According to r2SCAN, Co solute at the fcc Cu Σ5 (001) twist boundary (dopant on Cu site, 1.56 dopant atoms/nm²) has a minimum Co–Cu separation of 2.58 Å, a net Bader charge of the Co solute atom of 0.24 e, a normal expansion relative to the clean grain boundary of 0.00 Å and a Co solute magnetic moment of 1.93 μ_B.